compound; symmetry; functional; result
trigonal Au2KRbTe2; P-3m1; r²SCAN+rVV10; "Au 5d contribution to N(E_F) in states per eV per Au atom 0.016; Te 5s contribution to N(E_F) in states per eV per Te atom 0.00; Te 5p contribution to N(E_F) in states per eV per Te atom 0.039"
monoclinic Au5Ag4Pt2; C2/m; r2SCAN; "Pt 5d contribution to N(E_F) in states per eV per Pt atom 0.66; Ag 4d contribution to N(E_F) in states per eV per Ag atom 0.044; Au 5d contribution to N(E_F) in states per eV per Au atom 0.086"
orthorhombic InY4Si3; Pmm2; r2SCAN; "Y 4d contribution to N(E_F) in states per eV per Y atom 0.80; In 5s contribution to N(E_F) in states per eV per In atom 0.010; In 5p contribution to N(E_F) in states per eV per In atom 0.28; Si 3p contribution to N(E_F) in states per eV per Si atom 0.15"
orthorhombic Ba6Ge5N2; Pmmn; r2SCAN; "Ba 5d contribution to N(E_F) in states per eV per Ba atom 0.18; Ge 4s contribution to N(E_F) in states per eV per Ge atom 0.003; Ge 4p contribution to N(E_F) in states per eV per Ge atom 0.23; N 2p contribution to N(E_F) in states per eV per N atom 0.056"
tetragonal In3Ca; I4/mmm; r2SCAN; "Ca 3d contribution to N(E_F) in states per eV per Ca atom 0.47; In 5s contribution to N(E_F) in states per eV per In atom 0.090; In 5p contribution to N(E_F) in states per eV per In atom 0.38"
tetragonal GaMg2Ca; P4/nmm; r2SCAN; "Ca 3d contribution to N(E_F) in states per eV per Ca atom 0.35; Ga 4s contribution to N(E_F) in states per eV per Ga atom 0.027; Ga 4p contribution to N(E_F) in states per eV per Ga atom 0.71"
monoclinic Co3MgP2; C2/m; r2SCAN; "Co 3d contribution to N(E_F) in states per eV per Co atom 0.66; P 3p contribution to N(E_F) in states per eV per P atom 0.18"
cubic RhNi4Mo; F-43m; r2SCAN; "Mo 4d contribution to N(E_F) in states per eV per Mo atom 0.83; Ni 3d contribution to N(E_F) in states per eV per Ni atom 0.73; Rh 4d contribution to N(E_F) in states per eV per Rh atom 1.01"